orthorhombic intermetallic LaCo4Ni (Cmmm)
functional: MACE-MPA-0 (machine-learned potential)
θD from the mean sound velocity: 321.4 K

YGaAlN3 (Cm)
functional: SevenNet-0 (machine-learned potential)
θD from the mean sound velocity: 456.0 K

orthorhombic molybdenum tungsten oxide (MoW2O9) (Cmmm)
functional: DFT (PBE)
θD from the mean sound velocity: 594.2 K

monoclinic HfGe5N4O6 (Cm)
functional: MACE-MPA-0+D3(BJ) (machine-learned potential)
θD from the mean sound velocity: 489.5 K

monoclinic lanthanum lutetium scandium oxide (La2LuScO6) (Pm)
functional: MACE-MPA-0 (machine-learned potential)
θD from the mean sound velocity: 338.6 K

monoclinic ordered LiCl0.75Br0.25 (C2/m)
functional: DFT (PBEsol)
θD from the mean sound velocity: 372.9 K

In4PAs3 (Amm2)
functional: DFT (PBEsol)
remark: doubtful
θD from the mean sound velocity: 230.6 K

Pb4TeSe3 (Pm-3m)
functional: GFN1-xTB (tight binding)
θD from the mean sound velocity: 256.5 K

cubic intermetallic Fe3W (Fm-3m)
functional: DFT (PBEsol)
θD from the mean sound velocity: 372.2 K

monoclinic GeSi3C3Sn (Cm)
functional: PET-MAD-S 1.6 (machine-learned potential)
θD from the mean sound velocity: 665.0 K

cubic intermetallic Cu3Pt (Pm-3m)
functional: DFT (PBEsol)
θD from the mean sound velocity: 317.3 K

monoclinic barium lead tin sulfide (BaPbSn2S4) (C2/m)
functional: DFT (PBEsol)
θD from the mean sound velocity: 237.9 K

monoclinic CdSnAsP (Cc)
functional: DFT (PBEsol)
θD from the mean sound velocity: 250.1 K

In4Sb2AsP (P-42m)
functional: DFT-LDA
remark: doubtful
θD from the mean sound velocity: 217.4 K

trigonal cadmium mercury zinc sulfide (CdHgZnS3) (P3m1)
functional: DFT (PBEsol)
θD from the mean sound velocity: 220.2 K

monoclinic AgCdAsS3 (Cc)
functional: PET-OMat-S (machine-learned potential)
θD from the mean sound velocity: 199.8 K